Computed values

## amorphous HfO2 on amorphous SiO2 (model 2), Hf atom (bonded to 5 O at 1.95 to 2.10 Å; 6.1 Å into the amorphous HfO2 from the interface) in a stack
r2SCAN ΔSCF on HSE06 geometries results
remark: atoms' shifts narrowly missed their lab check; one small model of the interface; the frozen core made Hf's shifts 21% too large in test molecules
core-level Hf 4f binding-energy shift (relative to the mean line inside the amorphous HfO2): -0.45 eV

## neutral complex [Cu(NO₂)(H₂O)₃] in water, roughly tetrahedral, singlet, ligand bound by 1 N; ligand, in any protonation state: nitrite
B3LYP-D4/C-PCM with no outer waters results
O-H bond length of the most positive H: 0.971 Å
zero-point energy: 215.9 kJ/mol
coordination number of Cu: 4

## Ta replacing Hf in the TaC(001)/m-HfO₂(001)/TaC(001) MIM stack, 3.3 Å from the electrode's outer plane at interface 1, in the monoclinic HfO2, at a site bonded to 1 C + 5 O, 7.5×10¹³ per cm²
GGA-PBEsol results
remark: one site in one model; the defect moves or rebonds away from this site; includes another atom's leaving its site; includes a wider rearrangement of the stack; another form of the defect shifts it differently; only its sign was checked against measurements
shift of the electron barrier (positive if the effective work function rises): 0.60 eV

## RuO₄ on fluorinated alpha-Al₂O₃(0001) with 15.3 bridge-bonded F per nm², non-dissociative adsorption, θ = 0.73 nm⁻²
r2SCAN+rVV10 results
remark: not checked against measurements
adsorption energy (negative if bound): -0.32 eV

## amorphous InZnO_x (In/Zn = 1/1), Zn atom (bonded to 4 O; 3.72 Å from the defect) at interstitial H (charge -1; as a hydroxyl; nearest metals In at 2.6 Å, In at 2.7 Å, In at 2.7 Å, Zn at 2.9 Å and Zn at 3.1 Å)
r2SCAN meta-GGA results
remark: such values missed their lab check; a learned potential made the glass; metals trap two of the electrons, and in HSE06 such forms are almost never as stable as charge +1; includes a lasting rearrangement of the glass
quadrupole coupling C_Q of ⁶⁷Zn: 23.6 MHz
field-gradient asymmetry η: 0.10

## surface reaction CHC(O)CHCC(C)CC* + O* ⟶ CCC(C)CCHC(C)O* + OH* on the Ru(101̄1) slab
harmonic transition-state theory on r2SCAN+rVV10//rev-vdW-DF2 results
remark: the same calculation in rev-vdW-DF2 missed its lab check on barriers
log10 of the forward rate constant in s⁻¹ (200 °C, per site at unit coverages): -4.6
log10 of the forward rate constant in s⁻¹ (300 °C, per site at unit coverages): -1.5
log10 of the forward rate constant in s⁻¹ (400 °C, per site at unit coverages): 0.7
log10 of the backward rate constant in s⁻¹ (300 °C, per site at unit coverages): 0.8

## molecular O₂ at an interstitial site in a-In-Ga-O (In:Ga atomic ratio 1:5), site next to a void, relaxing at q = 0 to triplet O₂ with no O–metal bonds, Fermi level at the CBM, referenced to gas-phase O₂
DD-PBE0 results
remark: a learned potential made the glass; not checked against measurements, and a related check on crystals missed; without dispersion; one site in one model; includes a lasting rearrangement of the glass
formation energy (charge -2): -1.90 eV

## AuBe5-type ZrCu₅, at the r2SCAN equilibrium geometry
HSE06 + Boltzmann transport with a constant mean free path results
remark: not checked against measurements
transverse orbital magnetoresistance Δρ/ρ (averaged over three axes, with field times mean free path at 100 T nm): 0.87 %
transverse orbital magnetoresistance Δρ/ρ (averaged over three axes, with field times mean free path at 1000 T nm): 30 %
longitudinal orbital magnetoresistance Δρ/ρ (averaged over three axes, with field times mean free path at 100 T nm): 0.61 %
longitudinal orbital magnetoresistance Δρ/ρ (averaged over three axes, with field times mean free path at 1000 T nm): 15 %

## the reaction Ta(NH2)Cl5* → TaCl5* + NH2* on N-terminated ε-TaN(10-11)
RPBE//rev-vdW-DF2 results
remark: further bonds break past the saddle
activation barrier from the adsorbed reactant: 0.11 eV

## V_O near the a-Al₂O₃/a-InGaZn₄O₇ interface, 1.4 Å from interface 2 in a-InGaZn₄O₇, coordinated by 2 In and 2 Zn
r2SCAN meta-GGA results
remark: one site in one model; shallow levels aren't counted; a lower structure may be missing
stable charge across the gap of amorphous InGaZn4O7: 2 e

## O vacancy near the interface of the (001) face of monoclinic ZrO₂ on amorphous SiO₂, 4.9 Å from interface 1 in a-SiO₂, coordinated by 2 Si
HSE06 hybrid DFT results
remark: one site in one model; a metastable level; this method missed its lab check
transition level above valence band of monoclinic ZrO2 (+2/+1): 2.01 eV
transition level below conduction band of monoclinic ZrO2 (+2/+1): 3.20 eV
transition level above valence band of amorphous SiO2 (+2/+1): 2.56 eV
transition level below conduction band of amorphous SiO2 (+2/+1): 4.92 eV
transition level above valence band of monoclinic ZrO2 (+1/0): 1.25 eV
transition level below conduction band of monoclinic ZrO2 (+1/0): 3.96 eV

## cubic zirconium mononitride (ZrN) in Fm3̄m, No. 225, Sn(Zr) defect
RPBE on r2SCAN geometries results
remark: not checked against measurements
solution energy (against bulk Sn and bulk Zr): 6.03 eV

## gas-phase dissociative ionization e⁻ + Ti(C5Me5)(OMe)3 → Ti(C5Me5)(OMe)2 + OCH3⁺ (rearranged) + 2 e⁻
PBE0-D3(BJ)//ωB97X-D3(BJ) results
remark: not checked against measurements
thermochemical threshold energy at 0 K: 10.82 eV

## interstitial Cl in amorphous Ga2O3, at a site where it rests at charge -1 as a chloride ion, with Cl bonded to Ga at 2.35 Å, Ga at 2.55 Å, Fermi level at the conduction band minimum, against ½Cl2
HISS results
remark: a learned potential made the glass; not checked against measurements; one site in one model
formation energy (charge -1): -1.22 eV

## a parallel bilayer of InSe in AbbA BccB stacking, at +1% biaxial strain, sites lettered from the bottom, anions in capitals
HSE06 on r2SCAN+rVV10 geometries results
remark: not checked against measurements
mean electrostatic potential at the upper layer's atoms minus the lower's: 4.9 mV

## Cl on O's site in amorphous In-Ga oxide (In:Ga = 1:2), at an O site originally bonded to Ga at 1.79 Å, Ga at 1.83 Å
r2SCAN meta-GGA results
remark: a learned potential made the glass; not checked against measurements; one site in one model
transition level below conduction band (+1/-1): -0.34 eV

## In-Ga-Zn oxide (amorphous, 1:3:2 metal atomic ratio), H atom (of a hydroxyl; nearest O at 0.981 and 2.07 Å; its O has Ga at 1.88 Å (which has 4 O), Zn at 1.97 Å (4 O), Zn at 2.39 Å (5 O)) at interstitial H (charge +1; as a hydroxyl; nearest metals Ga at 2.3 Å, Zn at 2.4 Å, Zn at 2.7 Å, Zn at 2.7 Å and Ga at 3.2 Å)
HSE06 on r2SCAN geometries results
remark: such values missed their lab check, which had only other elements; a learned potential made the glass
quadrupole coupling C_Q of ²H: 0.249 MHz
field-gradient asymmetry η: 0.08

## (100) facet of HfF₄, reaction Hf* + 4 F* + 2 CO(g) → Hf vacancy + HfF4(CO)2(g) at a top Hf atom (originally bonded to 6 F), surface unit cell of 1.52 nm²
ωB97M-V//r2SCAN+rVV10 results
remark: not checked against measurements
overall reaction energy per atom removed: 3.12 eV

## c-silicon, Ruᵢ defect, charge -1, spin 1/2, about D2d symmetry, nucleus: Si with 4 Si at 2.31 to 2.35 Å, 4.75 Å from the atom with the most spin, mean of 4 alike
PBEsol on HSE06 geometries results
net spin on the atom (in its Voronoi cell): 0.004 electrons

## B4 zinc(II) oxide, Ge(Zn) defect, 1E20 defects/cc, defect charge +2, free-carrier scattering off
r2SCAN + T-matrix and Boltzmann transport results
remark: this method missed its lab check on dopants that give free carriers; the longest shear waves are probably too slow
mean phonon-defect scattering rate from the mass change alone (0.5 THz): 0.00015 ns⁻¹
mean phonon-defect scattering rate from the mass change alone (1 THz): 0.0024 ns⁻¹

## germanium-I, Cr(Ge) defect, spin magnetic moments of 3 and 4 μB in charge states -1 and -2, respectively
HISS results
remark: the carrier changes its orbital on the way; this level is far from its measurements; from an extrapolated curve; such barriers missed their lab check, and real ones can be far lower
classical capture barrier from the configuration-coordinate curves (hole capture at charge -2): 1.07 eV

## baddeleyite-type hafnia, C(O)–Hᵢ complex, O site with Hf coordination number 3 and average bond distance 2.08 Å, supercell moment 0 μB for charge +1, 1 μB for charge 0
DD-r2SCAN results
remark: it has rearranged away from the named sites; a lower electronic state was found; one charge is never the lowest (negative U); such values missed their lab check
relaxation energy (charge +1, from the geometry of charge 0): 2.34 eV

## Rh(111) with adsorbed CF₄
rev-vdW-DF2 results
remark: this method missed its lab check
adsorption energy (negative if bound): -0.16 eV
formation energy (against HF(g), CH4(g) and H2(g)): 2.35 eV

## reaction of [ReO₂F₂(OH)(H₂O)] with HF in water to give [ReO₂F₃(H₂O)] and H₂O
LC-ωPBE-D3(BJ)/SMD//B3LYP-D4 with no outer waters results
remark: not checked against measurements, and ωB97M-V/SMD's mean absolute error on binding constants is 8.1 log units
log10 of the equilibrium constant at 25 °C: 1.0